Calculated properties

When the recoil ejection of O from the surface of pristine Al(110) after an uptake of 4.4 O atoms nm⁻² (PKA: outermost O with 2 O–Al bonds to the surface, E_PKA = 10.63 eV, direction: outward normal, cell: 0.90 nm², temperature: 0 K, one trajectory) is calculated with r²SCAN molecular dynamics, the O kinetic energy perpendicular to the surface at 62.41 fs is 0.84 eV, the O kinetic energy perpendicular to the surface at 79.08 fs is 0.58 eV and the O kinetic energy perpendicular to the surface at 100.08 fs is 0.39 eV.
We ran r²SCAN molecular dynamics on the recoil ejection of O from the surface of clean β-Ga2O3 (010) surface after reconstruction (O sitting 1.53 Å below the top atom, 3-fold coordinated to substrate Ga, one run after a 8.658 eV kick straight out along the normal, lateral cell area 1.37 nm², 0 K) and found that its O kinetic energy perpendicular to the surface at 5.49 fs is 6.40 eV, its O kinetic energy perpendicular to the surface at 12.27 fs is 3.04 eV, its O kinetic energy perpendicular to the surface at 21.73 fs is 1.47 eV, its O kinetic energy perpendicular to the surface at 36.92 fs is 0.76 eV, its O kinetic energy perpendicular to the surface at 56.79 fs is 0.48 eV and its O kinetic energy perpendicular to the surface at 77.79 fs is 0.31 eV.